Computed values

Calculations on MnFeRhGa (space group P-4m2) with r²SCAN yield an ω$_p$ of 2.92 eV, a root-mean-square Fermi velocity of 2.67 ×10⁵ m/s, a bulk resistivity × electron mean free path of 21.7 ×10⁻¹⁶ Ω m², a lowest plasma frequency ω$_p$ of 2.61 eV, a maximum plasma frequency of 3.06 eV and a ρ$_{0λ}$ along the best axis of 18.8 ×10⁻¹⁶ Ω m².